Calculated properties

crystal & case & functional & remark & transition-state energy (relative to the separated reactants) [eV] & activation barrier (from the adsorbed state) [eV] & shift of the transition-state energy by the inhibitor (inhibited less uninhibited surface, each at its best site) [eV] & reaction energy (from the separated reactants to the adsorbed products) [eV] \\
\hline
clean (110) surface of tungsten & reaction MoO2(acac)2 → MoO(acac)2* + O* (MoO2(acac)2 = bis(acetylacetonato)dioxomolybdenum) at a full inhibitor layer of (dimethylamino)trimethylsilane (bound by SiMe3(NMe2) → SiC5H14N* + ½ H2; 2.0 per nm²), lateral cell area: 1.48 nm² & optB88-vdW//r²SCAN+rVV10 & not checked against measurements; the inhibitors move aside, over an unknown barrier & -1.62 & 0.86 & 3.83 & -3.00 \\